DFT results

Task: estimate the RPBE//rev-vdW-DF2 result for HI on the Ru(0001) surface at a cod precoverage of 1.3 molecules nm⁻² (1.59 nm² cell, cod: 1,5-cyclooctadiene) (remark: the same calculation in rev-vdW-DF2 missed its lab check on clean surfaces; an adsorbed state may be short-lived; the clean surface's cell may differ in width).
Answer: change in adsorption energy from the clean surface (positive if weaker) 0.18 eV

Q: What does rev-vdW-DF2 give for SiH3SiH2SiH2 adsorbed on Si-terminated CoSi2(111) precovered with 9.0 Cl per nm² (1.12 nm² cell) (remark: this method missed its lab check on clean surfaces; the surface itself rearranges; the layer rearranges into a higher form than its reference, and a lower one may exist; a pose with a barely broken bond is lower; an adsorbed state may be short-lived; may include a further rebuilding of the surface; the clean surface was searched harder than the layer)?
A: The change in adsorption energy from the clean surface (positive if weaker) is 1.46 eV.

Task: estimate the rev-vdW-DF2 result for H2/Rh(211) with 2.2 acac nm⁻² preadsorbed (1.78 nm² cell, acac: acetylacetonate) (remark: this method missed its lab check on clean surfaces; it may split as it lands; the clean surface's cell may differ in width).
Answer: change in adsorption energy from the clean surface (positive if weaker) 0.38 eV

Q: What does rev-vdW-DF2 give for RhCl(CO)2 on Al/Rh-terminated RhAl(110) with 4.0 preadsorbed C2H5 per nm² (surface cell area 1.01 nm²) (remark: this method missed its lab check on clean surfaces; an adsorbed state may be short-lived; it may split as it lands)?
A: The change in adsorption energy from the clean surface (positive if weaker) is 0.30 eV.

Task: estimate the r2SCAN+rVV10//rev-vdW-DF2 result for SiCl on Si-terminated Mo3Si(110) with 14.8 preadsorbed Si atoms per nm² (surface cell area 1.35 nm²) (remark: the same calculation in rev-vdW-DF2 missed its lab check on clean surfaces; the layer has a lower arrangement that the search missed; the clean surface was searched harder than the layer).
Answer: change in adsorption energy from the clean surface (positive if weaker) 0.51 eV

Task: estimate the RPBE//rev-vdW-DF2 result for SiH3 adsorbed on the Mo(110) surface with 2.3 preadsorbed Cp ligands per nm² (surface cell area 1.75 nm²) (remark: the same calculation in rev-vdW-DF2 missed its lab check on clean surfaces; the clean surface's cell may differ in width).
Answer: change in adsorption energy from the clean surface (positive if weaker) 0.16 eV

Task: estimate the RPBE//rev-vdW-DF2 result for Al(CH3)2Cl on Al/Co-terminated CoAl(110) with 6.6 preadsorbed CO per nm² (surface cell area 0.91 nm²) (remark: the same calculation in rev-vdW-DF2 missed its lab check on clean surfaces; an adsorbed state may be short-lived; it may split as it lands; it binds differently on the clean surface).
Answer: change in adsorption energy from the clean surface (positive if weaker) 0.74 eV

Q: What does RPBE//rev-vdW-DF2 give for Pt(CH3)2(CO)2 adsorbed on Si-terminated PtSi(011) (axes b < a < c) with 5.7 Cl per nm² adsorbed beforehand (surface cell area 1.58 nm²) (remark: the same calculation in rev-vdW-DF2 missed its lab check on clean surfaces; the surface itself rearranges; it may split as it lands; it binds differently on the clean surface)?
A: The change in adsorption energy from the clean surface (positive if weaker) is 0.42 eV.

Q: What does r2SCAN+rVV10//rev-vdW-DF2 give for SiH(CH3)3 adsorbed on Si-precovered Ir(111) with 7.8 Si atoms per nm² (surface cell area 1.03 nm²) (remark: the same calculation in rev-vdW-DF2 missed its lab check on clean surfaces; it may split as it lands)?
A: The change in adsorption energy from the clean surface (positive if weaker) is 0.13 eV.

Task: estimate the rev-vdW-DF2 result for SiHI2 adsorbed on Co/Si-terminated CoSi(100) precovered with 1.9 (EtCp) per nm² (surface cell area 1.56 nm²) (remark: this method missed its lab check on clean surfaces; the clean surface's cell may differ in width).
Answer: change in adsorption energy from the clean surface (positive if weaker) 0.37 eV